Computed values

manganese nickel palladium germanide Mn2NiPd3Ge3 (Amm2); PBEsol (remark: doubtful: the cell and its end members may not have kept one structure); energy of mixing from MnPdGe and NiPdGe in the P-62m structure 29.42 meV/atom